HSE06 run on AlAs6Ga3In2 (No. 25), neutral In-on-Al antisite defect (In_Al), 48-site supercell finished: mean outward NN displacement Δr around the defect = 0.136 Å, maximum host-atom displacement = 0.141 Å
LDA run on CrRh3 (Pm-3m), (111) surface, 4.3 Å film finished: spin polarisation of the electronic states near the Fermi level = 36.58 %, maximum site-projected spin moment = 2.091 Bohr magnetons
PET-MAD-S 1.6 (machine-learned potential) run on Al7GaN4P4 (No. 1) finished: incompressibility = 129 GPa
r²SCAN run on Cu4Zn3 (No. 139) finished: electronic density of states near the Fermi level (within about 0.4 eV) = 0.253 states/eV per atom
r²SCAN run on CS5Y5 (No. 2), neutral missing Y atom (v_Y) (site 3 of 3), 33-site supercell finished: mean outward NN displacement Δr around the defect = 0.091 Å, maximum host-atom displacement = 0.276 Å
rev-vdW-DF2 run on Ga4Al3N7 (Cm), In substituting for Ga (site 4 of 4), 1 in 8 (remark: doubtful: it includes the strain energy of another functional's geometry) finished: substitutional energy = 1.60 eV
r2SCAN+D3(BJ) run on ordered As2S1.5Te1.5, P-on-Te substitution (P_Te) (6-fold site) in a sheet, 1/6 substitution finished: calculated widest band gap in the vicinity of the Fermi level = 0.909 eV, calculated electronic gap between occupied and empty levels = 0.000 eV
vdW-DF-C09 run on Ag2GeHgSe4(100) slab (No. 121), 11.8 Å slab finished: ionization potential (IP) = 5.72 eV
GW (G0W0 from PBEsol) run on LiNaTe(010) slab (No. 62), 6.8 Å slab finished: calculated min. direct gap = 3.771 eV
HSE06 run on Zr3TaAl2C2 (Cm) finished: calculated Eg = 0.00 eV
PBEsol run on AlB2P2As (I-4m2), (100) surface, 8.6 Å film finished: calculated Eg = 0.00 eV
SevenNet-l3i5 (machine-learned potential) run on AlAu4MgSc2 (No. 166), Sn-on-Mg substitution (Sn_Mg), 1/4 substitution finished: substitutional energy = 0.54 eV
v2-sregTM run on Al9CaSr4 (No. 166), Ga-on-Al substitution (Ga_Al) (site 1 of 3), 3.7% Ga substitution finished: electronic density of states near the Fermi level (within about 0.4 eV) = 0.441 states/eV per atom
SevenNet-0+D3(BJ) (machine-learned potential) run on ordered Hg0.5Zn0.5S(010) slab (No. 33), 7.9 Å slab finished: surface energy per unit area = 0.46 J m-2
PBEsol run on CoFe3Mo3 (No. 107) finished: net magnetization = 0.99 μB per atom
HSE06 run on NiAs-type AlP (No. 194), As-on-Al substitution (As_Al), 1/18 substitution finished: electronic density of states near the Fermi level (within about 0.4 eV) = 0.110 states/eV per atom